Computed values

crystal	symmetry	system	method	remark	result
AgMn3N	No. 21	substitutional Co on the Mn site (CoMn) (site 2 of 2), 1 in 18	LDA	doubtful	average DOS within approximately ±0.4 eV of the Fermi level 0.735 states/eV per atom; spin polarisation in the vicinity of the Fermi level -3.33 %; M<sub>tot</sub> per cell 3.137 μB; maximum site-projected spin moment 3.229 μB
ZrSc<sub>5</sub>VTe<sub>2</sub>	Amm2	-	LDA	-	average DOS within approximately ±0.4 eV of the Fermi level 0.798 states/eV per atom; formation energy referenced to the P-62m phases of Zr<sub>6</sub>VTe<sub>2</sub> and Sc<sub>6</sub>VTe<sub>2</sub> -19.46 meV atom⁻¹
AlB2-type HfB2	P6/mmm	C substituting for B, 1 in 16	rSCAN	-	average DOS within approximately ±0.4 eV of the Fermi level 0.135 states/eV per atom
CoWP	Pnma	Zn<sub>Co</sub> defect, 1 out of 8	PBE	-	average DOS within approximately ±0.4 eV of the Fermi level 0.676 states/eV per atom
Na2AuSn	F-43m	-	PBEsol	-	average DOS within approximately ±0.4 eV of the Fermi level 0.335 states/eV per atom
rutile-type iridium dioxide	-	F<sub>O</sub> defect, 1 out of 16	r2SCAN+D3(BJ)-ATM	-	average DOS within approximately ±0.4 eV of the Fermi level 0.451 states/eV per atom
Hf2Ge	I4/mcm	neutral Hf vacancy, under -2% of biaxial strain in the (001) plane, 24-atom cell	r2SCAN	-	average DOS within approximately ±0.4 eV of the Fermi level 0.623 states/eV per atom
Hf3W3C5	Cm	-	LAK	-	average DOS within approximately ±0.4 eV of the Fermi level 0.342 states/eV per atom